DFT results

According to AMSET without the carriers' screening of phonons (r²SCAN's bands fitted to HSE06's, with spin-orbit coupling), potassium indium antimonide (KInSb4) (Pnma, no. 62) (temperature: 600, bands: hse06, carriers: electrons, doping: 19) has a 1/τ_POP (electrons, pure crystal, 600 K) of 43.3 per ps and an n-type Seebeck coefficient S (10¹⁹ cm⁻³, 600 K, AMSET) of -244 μV K⁻¹.
According to DFT-r2SCAN, intermetallic Co5CdIn10 (Pm, no. 6) has a rigidity modulus of 41 GPa and a tensile modulus of 104 GPa.
At the PBEsol, with HSE06's band energies level, 2H-SiC (P63mc) (carriers: electrons) shows a best-axis electron mobility from a full-matrix-element calculation of 2300 cm2/V·s, a basal-plane electron mobility (tetragonal, trigonal or hexagonal crystal) of 1400 cm2/V·s, an electron mobility along the c axis of 2300 cm2/V·s, a product of the electron mobility and the 3/2 power of the relative DOS effective mass of 710 cm2/V·s, an electron momentum relaxation time of 340 fs and an absolute value of the Seebeck coefficient S at n = 10¹⁸ cm⁻³ (n-type, same model) of 370 μV K⁻¹.
According to DFT-r2SCAN, BeSi2B2 (I-42d, no. 122) has a rigidity modulus of 165 GPa and a tensile modulus of 366 GPa.
According to Boltzmann equation in the hybrid HSE06, zinc beryllium telluride (ZnBeTe2) (P-4m2, no. 115) (temperature: 300) has an average lattice thermal conductivity at 300 K (HSE06) of 13.6 W/(m K), a lowest principal lattice thermal conductivity (LTC) at 300 K from an HSE06 phonon BTE calculation of 8.13 W/(m K), a max-to-min anisotropy ratio of the phonon thermal conductivity at 300 K from HSE06 BTE calculations of 2.00, an average phonon linewidth-to-frequency ratio at 300 K from the Boltzmann transport equation with HSE06 of 0.71 % and a relative coherence contribution to the lattice thermal conductivity at 300 K (BTE, HSE06) of 1.58 %.
At the r²SCAN, of the electrons alone, at long wavelengths level, Y2O2Te (I4/mmm, no. 139) shows an optical anisotropy Δn of 0.301 and a refractive index of 2.511.
At the DFT-r2SCAN level, calcium platinum oxide (CaPt3O6) (Cmmm, no. 65) shows a direction-averaged CLTE at 300 K (full QHA with r2SCAN) of 5.3 ppm/K, a proportion of the positive part of the thermal expansion coefficient α at 300 K cancelled by phonons with Grüneisen parameter γ < 0, from the r2SCAN functional of 2 % and a κ_lat/α_linear (r2SCAN, 300 K) of 8.21 MW/m.
At the DFT-r2SCAN level, skutterudite RuSb3 shows a ρ_calc of 7.63 g/cm^3, an energy relative to competing phases of 69 meV atom⁻¹, an energy of cohesion of 3.63 eV per atom and a density of states at the Fermi level of 1.04 per eV per atom.